monoclinic zirconium oxide [P21/c], hydrogen interstitial neighboring a hydrogen interstitial (H_i–H_i), charge -1, spin 1/2, about C1 symmetry, nucleus: Zr with 7 O at 2.08 to 2.26 Å, 3.24 Å from the atom with the most spin / PBEsol on HSE06 geometries (remark: not checked against measurements; this charge is never the stable one) / ⁹¹Zr quadrupole coupling constant CQ: -14.1 MHz